Computed values

Formula & Symmetry & Method & Permittivity at 633 nm (ε1) & Permittivity at 633 nm (ε2) \\
\hline
hexagonal Pt₂PTe₂ & P6₃/mmc & r2SCAN+rVV10 & -3.6 & 23 \\
monoclinic Au₆Ge₂Sb & C2/m & DFT (r2SCAN) & -27 & 24 \\